tetragonal Al$_{3}$PAs$_{2}$ [I$\bar{4}$m2, tetragonal] / PET-OMat-S (machine-learned potential) / Hill shear modulus 41.61 GPa / Hill-averaged Young's modulus 104.7 GPa / second-order elastic constant C$_{11}$ 136.2 GPa / second-order elastic constant C$_{12}$ 27.58 GPa / second-order elastic constant C$_{13}$ 52.66 GPa / second-order elastic constant C$_{33}$ 109.6 GPa
tetragonal VIr$_{2}$Zn [P4/mmm, tetragonal], (001) biaxial strain, ε$_{∥}$ = +2%, ε$_{⊥}$ = 0 / PET-OMat-S (machine-learned potential) / lowest optical-branch frequency at the BZ center (negative for an imaginary mode) 70.87 cm^-1
monoclinic NaLiH$_{4}$O$_{2}$BrI [Pm, monoclinic], at a pressure of 4 GPa / r²SCAN+D3(BJ) / volume per atom 13.4 Å³/atom
BaSrHf3S8 [Cm] / DD-r²SCANH / calculated minimum direct band gap 3.240 eV